Computed values

dielectric-dependent range-separated hybrid r²SCAN gives interstitial Zr inside the layer in free-standing monolayer ZrNCl (β) (remark: a charge is only barely stable; such values missed their lab check) a transition level above valence band (+2/+1) of 2.38 eV, a transition level below conduction band (+2/+1) of 1.50 eV and a transition level relative to the vacuum level (+2/+1) of -5.59 eV.
r²SCAN predicts that amorphous Ga₂O₃ with one added Ir atom (ground-state site in each structural model, averaged over models) (remark: not checked against measurements; a learned potential made the glass; charge or spin leaves the guest in some cells) has a transition level above valence band (+1/-1) of 2.55 eV.
HSE predicts that a Zn-for-Bi substitution (Zn_Bi) in Aurivillius-phase strontium bismuth tantalate (space group Cmc2₁) (remark: the host's gap is unsure; not checked against measurements) has a transition level above valence band (+2/-1) of 1.11 eV and a transition level below conduction band (+2/-1) of 2.65 eV.
r²SCAN with HSE06 band edges gives a S-for-O substitution (S_O) in paratellurite (tellurium dioxide) (remark: the host's gap may be too narrow) a transition level above valence band (+4/0) of 1.43 eV and a transition level below conduction band (+4/0) of 2.73 eV.
r²SCAN with HSE06 band edges predicts that a W-for-Zr substitution (W_Zr) in zirconium silicate (space group I4₁/amd) (remark: spin-orbit coupling matters here, and is left out; less sure for a partly filled d or f shell; the carriers may be the host's own; a charge may not be stable; the host's gap may be too narrow) has a transition level above valence band (0/-1) of 5.93 eV and a transition level below conduction band (0/-1) of 0.52 eV.
r²SCAN+rVV10 with HSE06 band edges + a hydrogenic model with r²SCAN's band mass predicts that a P-for-Pb substitution (P_Pb) in clausthalite (lead selenide) (remark: spin-orbit coupling matters here, and is left out; this method missed its lab check) has a transition level above valence band (+1/0) of 0.72 eV and a transition level below conduction band (+1/0) of 0.00 eV.
r²SCAN predicts that a Rh-for-Sn substitution (Rh_Sn) in cassiterite (tin dioxide) (N↑ − N↓ equivalent to 1 μB at q = 0 and 0 μB at q = -1) (remark: this method missed its lab check) has a transition level above valence band (0/-1) of 1.65 eV and a transition level below conduction band (0/-1) of 0.13 eV.
DD-r²SCAN predicts that a Mo-for-Si substitution (Mo_Si) in 3C-silicon carbide (N↑ − N↓ equivalent to 0 μB at q = +2 and 1 μB at q = +1) has a transition level above valence band (+2/+1) of 0.72 eV and a transition level below conduction band (+2/+1) of 1.88 eV.
HSE gives a Bi-for-Ga substitution (Bi_Ga) in ZB gallium arsenide (N↑ − N↓ equivalent to 0 μB at q = +2 and 1 μB at q = +1) a transition level above valence band (+2/+1) of 0.33 eV and a transition level below conduction band (+2/+1) of 1.02 eV.
DD-r²SCAN gives a complex of a Mo-for-In substitution and a Ga-for-In substitution (Mo_In–Ga_In) in bixbyite indium oxide (space group Ia-3) (most favourable atomic arrangement for each defect charge) (remark: its two charges lie on unlike sites or axes; not checked against measurements) a transition level above valence band (+2/+1) of 2.74 eV, a pressure coefficient of the transition level's height above the valence band (+2/+1) of -9 meV/GPa and a pressure coefficient of the transition level's depth below the conduction band (+2/+1) of 45 meV/GPa.
HSE gives a Tc-for-Zr substitution (Tc_Zr) in monoclinic zirconia (N↑ − N↓ equivalent to 1 μB at q = +2 and 2 μB at q = +1) a transition level above valence band (+2/+1) of 1.21 eV and a transition level below conduction band (+2/+1) of 4.08 eV.
DD-RSH-CAM predicts that Ru in an interstitial position (Ruᵢ) in ordered ZnSe₀.₂₅S₀.₇₅ (space group P-43m) (alloy with an ordered atomic arrangement) (remark: a lower state may be missing; less sure for a partly filled d or f shell; this method missed its lab check) has a transition level above valence band (+2/+1) of 1.62 eV, a transition level below conduction band (+2/+1) of 2.09 eV, a transition level above valence band (+1/0) of 2.49 eV and a transition level below conduction band (+1/0) of 1.22 eV.
G0W0 from r²SCAN + r²SCAN relaxation energies predicts that Ce on Y's site in YAG (Y3Al5O12) (space group Ia-3d) (remark: less sure for a partly filled d or f shell; the host's gap may be too narrow; a doubtful quasiparticle; not converged with the cell's size; not checked against measurements) has a transition level above valence band (+1/0) of 3.36 eV. Experiment gives Y3Al5O12 (garnet, Ia-3d) a defect level above the valence band of 2.4 eV (for Ce, deep donor (0/+), Ce3+/Ce4+, Y site, photoconductivity onset).
r²SCAN with HSE06 band edges gives a Be-for-Ga substitution (Be_Ga) in α-gallium oxide (remark: may be too deep; the host's gap may be too narrow; the carriers probably lie mostly on the host's atoms; this method missed its lab check) a transition level above valence band (+2/+1) of 0.91 eV, a transition level below conduction band (+2/+1) of 3.73 eV, a transition level above valence band (+1/-1) of 1.17 eV and a transition level below conduction band (+1/-1) of 3.47 eV.
r²SCAN+rVV10 with HSE06 band edges + a hydrogenic model with r²SCAN's band mass gives a Li-for-Ga substitution (Li_Ga) in zinc-blende gallium antimonide (space group F-43m) (remark: an unsure finite-size correction; spin-orbit coupling matters here, and is left out) a transition level above valence band (0/-1) of 0.02 eV, a transition level below conduction band (0/-1) of 0.86 eV, a transition level above valence band (-1/-2) of 0.06 eV and a transition level below conduction band (-1/-2) of 0.81 eV. In experiments on GaSb (F-43m), the defect level above the valence band is 0.1 eV (for Li, 300 K, acceptor, electrical measurements).
DD-RSH-CAM predicts that Pd in an interstitial position (Pdᵢ) in wurtzite cadmium selenide (space group P6₃mc) (remark: a lower state may be missing; spin-orbit coupling matters here, and is left out; less sure for a partly filled d or f shell; this method missed its lab check) has a transition level above valence band (+1/0) of 0.90 eV and a transition level below conduction band (+1/0) of 1.20 eV.
r²SCAN with HSE06 band edges predicts that Fe in an interstitial position (Feᵢ) in ordered In₀.₅Al₀.₅P (space group P-4m2) (remark: a lower state may be missing; less sure for a partly filled d or f shell) has a transition level above valence band (+2/+1) of 0.66 eV, a transition level below conduction band (+2/+1) of 1.60 eV, a transition level above valence band (+1/0) of 1.55 eV and a transition level below conduction band (+1/0) of 0.71 eV.
HSE predicts that a complex of a Sn-for-Si substitution and a Mg-for-Si substitution (Sn_Si–Mg_Si) in quartz (silica) (space group P3₂21) (most favourable atomic arrangement for each defect charge) (remark: not checked against measurements) has a transition level above valence band (-1/-2) of 3.23 eV, a pressure coefficient of the transition level's height above the valence band (-1/-2) of 65 meV/GPa and a pressure coefficient of the transition level's depth below the conduction band (-1/-2) of 40 meV/GPa.
G0W0 from r²SCAN + r²SCAN relaxation energies gives a Re-for-Al substitution (Re_Al) in ordered Ga₀.₂₅Al₀.₇₅P (space group P-43m) (alloy with an ordered atomic arrangement) (remark: spin-orbit coupling matters here, and is left out; less sure for a partly filled d or f shell; not converged with the cell's size; not checked against measurements) a transition level above valence band (+1/0) of 1.08 eV and a transition level above valence band (0/-1) of 2.29 eV.
DD-r²SCAN gives a Cl-for-Se substitution (Cl_Se) in 2H-tungsten diselenide (N↑ − N↓ equivalent to 0 μB at q = +1 and 1 μB at q = 0) a transition level above valence band (+1/0) of 1.22 eV and a transition level below conduction band (+1/0) of 0.23 eV.
r²SCAN+rVV10 on r²SCAN geometries predicts that amorphous Y₂O₃ with one added Mo atom (ground-state site in each structural model, averaged over models) (remark: not checked against measurements; a learned potential made the glass) has a transition level above valence band (+6/+5) of 1.24 eV, a transition level above valence band (+5/+4) of 1.30 eV and a transition level above valence band (+4/+3) of 2.08 eV.
r²SCAN predicts that amorphous Al₂O₃ with one added Tl atom (ground-state site in each structural model, averaged over models) (remark: not checked against measurements; a learned potential made the glass) has a transition level above valence band (+3/+1) of 0.15 eV.
r²SCAN gives a N-for-O substitution (N_O) in anatase titanium dioxide (space group I4₁/amd) (N↑ − N↓ equivalent to 1 μB at q = 0 and 0 μB at q = -1) (remark: one charge is never the lowest (negative U); this method missed its lab check) a transition level above valence band (0/-1) of 0.99 eV and a transition level below conduction band (0/-1) of 1.53 eV. In the lab, TiO2 (phase not stated) shows a defect level above the valence band of 700 meV (for N, acceptor, N 2p states).
r²SCAN+rVV10 with HSE06 band edges gives an Ir-for-Zn substitution (Ir_Zn) in zinc-blende ZnTe (remark: spin-orbit coupling matters here, and is left out; less sure for a partly filled d or f shell; a charge may not be stable) a transition level above valence band (+2/+1) of 0.17 eV, a transition level below conduction band (+2/+1) of 2.15 eV, a transition level above valence band (-1/-2) of 2.25 eV and a transition level below conduction band (-1/-2) of 0.07 eV.